Simulation summary

optB88-vdW gives Y2Ge2Te5 [P3m1] (P3m1 order with 36% unlike pairs) a density of states N(E) averaged over approximately E$_{F}$ ± 0.4 eV of 0.213 states/eV per atom.